Q: What does PBE0-D3(BJ)/SMD//B3LYP-D4 with no outer waters and a literature proton hydration energy give for the aqueous equilibrium [Te(C6H5O7)(OH)4]⁻ ⇌ [TeO(C6H5O7)(OH)3]²⁻ + H⁺ (ligand, in any protonation state: citrate) (remark: the same calculation in ωB97M-V/SMD missed its lab check; the method's mean absolute error on like measurements is 4.1 log units)?
A: The pKa (25 °C) is 5.5.

Task: estimate the PBE0-D3(BJ)/SMD//B3LYP-D4 with 12 explicit outer waters result for aqueous dissociation ([La(C2H4NO2)(H2O)8]^2+ = [La(C2H4NO2)(OH)(H2O)6]^+ + H2O + H^+) (ligand, in any protonation state: glycinate) (remark: the same calculation in ωB97M-V/SMD missed its lab check; the method's mean absolute error on like measurements is 2.2 log units).
Answer: pKa (25 °C) 7.2

Task: estimate the LC-ωPBE-D3(BJ)/SMD//B3LYP-D4 with no outer waters and a literature proton hydration energy result for the dissociation of [In(CH2N5)(CH3N5)(OH)(H2O)3]⁺ into [In(CH2N5)2(OH)(H2O)3] and H⁺ in aqueous solution (ligand, in any protonation state: 5-aminotetrazolate) (remark: the same calculation in ωB97M-V/SMD missed its lab check; the method's mean absolute error on like measurements is 4.1 log units).
Answer: pKa (25 °C) 7.0

Task: estimate the ωB97M-V/SMD//B3LYP-D4 with no outer waters and a literature proton hydration energy result for the acid dissociation [Sc(H2PO4)(H2O)5]²⁺ ⇌ [Sc(HPO4)(H2O)5]⁺ + H⁺ in water (ligand, in any protonation state: phosphate) (remark: this method missed its lab check; the method's mean absolute error on like measurements is 4.1 log units).
Answer: pKa (25 °C) -0.6 and standard reaction Gibbs energy at 25 °C -3.6 kJ mol⁻¹

Q: What does r2SCAN-D4/SMD//B3LYP-D4 with 12 explicit outer waters give for the aqueous equilibrium [Bi(SO4)(H2O)6]⁺ + H2O ⇌ [Bi(SO4)(OH)(H2O)6] + H⁺ (ligand, in any protonation state: sulfate) (remark: the same calculation in ωB97M-V/SMD missed its lab check; the method's mean absolute error on like measurements is 2.6 log units)?
A: The pKa (25 °C) is 0.8.

Task: estimate the ωB97M-V/C-PCM//B3LYP-D4 with no outer waters and a literature proton hydration energy result for aqueous dissociation ([Zr(C2H5NO2)(OH)2(H2O)4]^2+ = [Zr(C2H4NO2)(OH)2(H2O)3]^+ + H2O + H^+) (ligand, in any protonation state: glycinate) (remark: the same calculation in ωB97M-V/SMD missed its lab check).
Answer: pKa (25 °C) -4.5

Q: What does PBE0-D3(BJ)/SMD//B3LYP-D4 with no outer waters and a literature proton hydration energy give for the aqueous equilibrium [Cd(C2H4NO2)(H2O)4]⁺ + H2O ⇌ [Cd(C2H4NO2)(OH)(H2O)4] + H⁺ (ligand, in any protonation state: glycinate) (remark: the same calculation in ωB97M-V/SMD missed its lab check; the method's mean absolute error on like measurements is 4.1 log units)?
A: The pKa (25 °C) is 16.8.

Q: What does r2SCAN-D4/SMD//B3LYP-D4 with 12 explicit outer waters give for the solution equilibrium [Hf(C2H3O2)(OH)(H2O)4]^2+ + H2O <=> [Hf(C2H3O2)(OH)2(H2O)4]^+ + H^+ (water as solvent) (ligand, in any protonation state: acetate) (remark: the same calculation in ωB97M-V/SMD missed its lab check; the method's mean absolute error on like measurements is 2.6 log units)?
A: The pKa (25 °C) is 2.4.

Q: What does LC-ωPBE-D3(BJ)/SMD//B3LYP-D4 with no outer waters and a literature proton hydration energy give for the acid dissociation [Ru(C2H8N2)(H2O)4]²⁺ ⇌ [Ru(C2H8N2)(OH)(H2O)3]⁺ + H⁺ in water (ligand, in any protonation state: ethylenediamine) (remark: the same calculation in ωB97M-V/SMD missed its lab check; the method's mean absolute error on like measurements is 4.1 log units)?
A: The pKa (25 °C) is 13.3.

Task: estimate the r2SCAN-D4/SMD//B3LYP-D4 with 12 explicit outer waters result for the dissociation of [Ru(CH2N5)(H2O)5]⁺ into [Ru(CH2N5)(OH)(H2O)4] and H⁺ in aqueous solution (ligand, in any protonation state: 5-aminotetrazolate) (remark: the same calculation in ωB97M-V/SMD missed its lab check; the method's mean absolute error on like measurements is 2.6 log units).
Answer: pKa (25 °C) 5.0

Task: estimate the DLPNO-CCSD(T)/CBS//B3LYP-D4 plus ωB97M-V/SMD solvation with no outer waters and a literature proton hydration energy result for the aqueous equilibrium [Co(C2H3O2)(H2O)5]²⁺ ⇌ [Co(C2H3O2)(OH)(H2O)4]⁺ + H⁺ (ligand, in any protonation state: acetate) (remark: the same calculation in ωB97M-V/SMD missed its lab check; the method's mean absolute error on like measurements is 4.4 log units).
Answer: pKa (25 °C) -2.5

Q: What does LC-ωPBE-D3(BJ)/SMD//B3LYP-D4 with no outer waters and a literature proton hydration energy give for the aqueous equilibrium [La(C2H7O7P2)(H2O)7]²⁺ ⇌ [La(C2H6O7P2)(H2O)6]⁺ + H2O + H⁺ (ligand, in any protonation state: 1-hydroxyethane-1,1-diphosphonate) (remark: the same calculation in ωB97M-V/SMD missed its lab check; the method's mean absolute error on like measurements is 4.1 log units)?
A: The pKa (25 °C) is -0.5.

Task: estimate the PBE0-D3(BJ)/SMD//B3LYP-D4 with no outer waters and a literature proton hydration energy result for the uptake of one H2O molecule by [Mn(C6H6O7)(H2O)3](aq) yielding [Mn(C6H5O7)(H2O)4]⁻(aq) plus H⁺(aq) (ligand, in any protonation state: citrate) (remark: the same calculation in ωB97M-V/SMD missed its lab check; the method's mean absolute error on like measurements is 4.1 log units).
Answer: pKa (25 °C) 10.5

Task: estimate the PBE0-D3(BJ)/SMD//B3LYP-D4 with 12 explicit outer waters result for the aqueous equilibrium [Zr(C2H4NO2)2(OH)2(H2O)2] ⇌ [Zr(C2H4NO2)2(OH)3]⁻ + H2O + H⁺ (ligand, in any protonation state: glycinate) (remark: the same calculation in ωB97M-V/SMD missed its lab check; the method's mean absolute error on like measurements is 2.2 log units).
Answer: pKa (25 °C) 4.1

Q: What does r2SCAN-D4/SMD//B3LYP-D4 with 12 explicit outer waters give for the acid dissociation [Pt(C2H8N2)(H2O)2]²⁺ ⇌ [Pt(C2H8N2)(OH)(H2O)]⁺ + H⁺ in water (ligand, in any protonation state: ethylenediamine) (remark: the same calculation in ωB97M-V/SMD missed its lab check; the method's mean absolute error on like measurements is 2.6 log units)?
A: The pKa (25 °C) is 3.2.

Q: What does ωB97M-V/C-PCM//B3LYP-D4 with no outer waters and a literature proton hydration energy give for the dissociation of [Co(SO4)(H2O)5]⁺ into [Co(SO4)(OH)(H2O)4] and H⁺ in aqueous solution (ligand, in any protonation state: sulfate) (remark: the same calculation in ωB97M-V/SMD missed its lab check)?
A: The pKa (25 °C) is -7.1.